With HSE06, we obtain for CsRb2BiO4 in I-42m a calculated bandgap energy of 3.51 eV.
Calculations on Y₂PbSi in Amm2 with MS1 yield a cell volume per atom of 25.4 Å^3/atom.
Calculations on Ti₃Mn₈Al in P3m1 with MACE-MPA-0 (machine-learned potential) yield an incompressibility of 176 GPa.
With HSE06, we obtain for NaAg3HfTe4 in P-43m (+2.4% uniaxial strain along [001]) a calculated bandgap energy of 2.34 eV.